Calculated properties

When Mg2Cd3Se2S3 (space group #8) is calculated with SCAN+rVV10 (remark: doubtful: it includes the strain energy of another functional's geometry), the energy of mixing from Mg2Cd3Se5 and Mg2Cd3S5 in the Cm structure is 3.116 meV/atom.